Calculated properties

Task: estimate the ωB97M-V/SMD//B3LYP-D4 result for the InN model cluster In(OH)$_{2}$(H$_{2}$O)-NH$_{2}$ at the third transition state of its indium–nitrogen bond cleavage by H$_{3}$PO$_{4}$ in aqueous medium (3 further explicit waters, etchant at 1 mol/L, a path on which the metal first binds the new group; at this point: In-N breaks).
Answer: In-N Wiberg bond order (bond to the leaving group) 0.12, intrinsic atomic orbital charge on the central In 1.56 e and intrinsic atomic orbital charge on the leaving N -0.83 e

Task: estimate the HSE06 on r²SCAN geometries result for Zn$_{2}$SnO$_{4}$ (P$_{4122}$) doped with 3.1×10^21 cm^-3 Ce on Zn sites (12.5% substitution) (periodically repeated neutral dopants, site with 4 O neighbors, r2SCAN lattice constants of the pristine host, no SOC) (remark: not checked against measurements).
Answer: shift on doping of the fourth-lowest level into which the valence band edge splits (minority spin) 0.001 eV and spectral weight of the fourth-lowest level into which the valence band edge splits (minority spin) 40 %

Task: estimate the DD-PBE0 + transition-state theory with r²SCAN prefactors result for interstitial hydrogen in low-density amorphous InGaZnO$_{4}$ (5.53 g/cm³) (simulation cell of 168 atoms, sample ID 8) (remark: a learned potential made the glass; the activation energy is too high, to judge by measurements).
Answer: log10 of the defect's diffusivity in cm²/s (charge +1, at 100 °C) -19.4, log10 of the defect's diffusivity in cm²/s (charge +1, at 200 °C) -15.6, log10 of the defect's diffusivity in cm²/s (charge +1, at 300 °C) -13.0 and log10 of the defect's diffusivity in cm²/s (charge +1, at 400 °C) -11.3

Q: What does r2SCAN give for C on O's site next to Y on Hf's site in HfO2 (space group Pca21) (charge 0, at a 4-fold site of O, C1 symmetry, local vibrational mode: the only one, mainly a stretch of O-C) (remark: its lab check passed, but had no case like this)?
A: The isotope shift of the harmonic wavenumber (¹³C in place of ¹²C at the defect's C) is -21.1 cm-1 and the isotope shift of the harmonic wavenumber (¹⁸O in place of ¹⁶O at an O 1.46 Å from the defect's C) is -18.0 cm-1.

Q: What does PBEsol ΔSCF on r²SCAN+rVV10 geometries give for a surface O atom (bonded to Ga, and to Hf of the adsorbate; accepting an H bond from N; 0.1 Å below the adsorbate-free surface's top heavy atom) beside reacted Hf(NMe2)4 (split into C6H18HfN3 (on O) and C2H7N (with H from the slab, with no bond to the surface)) on GaN(10$\bar{1}$0) fully covered with Ga-OH and N-H groups (one OH per top Ga, one H per top N) (surface coverage 1.01 nm⁻²) (remark: its lab check passed, but had no case like this; other products may be lower)?
A: The core-level O 1s binding energy (from the vacuum level of the adsorbate-free surface, calibrated to one measured line) is 534.27 eV.

Q: What does DD-r²SCAN give for a missing Al atom in zinc-blende AlAs (space group F$\bar{4}$3m) (spin state with total moment 1 μB for defect charge -2 and 0 μB for defect charge -3) (remark: such values missed their lab check)?
A: The relaxation energy (charge -2, from the geometry of charge -3) is 0.30 eV, the Huang Rhys factor (charge -2, from the geometry of charge -3) is 18, the effective phonon energy (charge -2, along the -2/-3 configuration coordinate) is 16 meV, the relaxation energy (charge -3, from the geometry of charge -2) is 0.36 eV, the Huang Rhys factor (charge -3, from the geometry of charge -2) is 22 and the effective phonon energy (charge -3, along the -2/-3 configuration coordinate) is 16 meV.

Task: estimate the r²SCAN molecular dynamics result for one impact of a neutral 25 eV Ar atom on α-cristobalite SiO$_{2}$(101) with 4.9 single silanols per nm² (incident along the normal, aimed at a point 0.1 Å from the highest Si atom, on a line that passes 0.87 Å from O at the top and 1.68 Å from H 0.1 Å above the top, slab at 0 K) (remark: the total energy wasn't well conserved; one trajectory, not a mean).
Answer: greatest recoil energy of any of the slab's Si atoms 1.90 eV, greatest recoil energy of any of the slab's O atoms 9.69 eV and greatest recoil energy of any of the slab's H atoms 0.78 eV

Q: What does LAK with a full core hole on r²SCAN geometries give for an O atom (of a hydroxyl; neighbours Zn at 1.96 Å (which has 4 O), Zn at 2.06 Å (4 O), In at 2.22 Å (6 O); H at 0.984 Å; 0.98 Å from the defect) at interstitial H (charge +1; as a hydroxyl; nearest metals Zn at 2.4 Å, Zn at 2.4 Å, In at 2.7 Å, In at 2.9 Å and Ga at 3.0 Å) in amorphous In-Ga-Zn oxide (In:Ga:Zn = 3:1:1) (1 eV broadening, energy scale calibrated to ZnO's measured peak) (remark: such values missed their lab check; a learned potential made the glass)?
A: The onset of the O K-edge absorption (where the cross-section reaches 0.25 Mb) is 533.83 eV, the centroid of the O K-edge absorption (over 528 to 548 eV) is 539.62 eV, the peak energy of the O K-edge absorption (1st of 3 peaks) is 536.1 eV, the peak energy of the O K-edge absorption (2nd of 3 peaks) is 538.3 eV and the peak energy of the O K-edge absorption (3rd of 3 peaks) is 546.9 eV.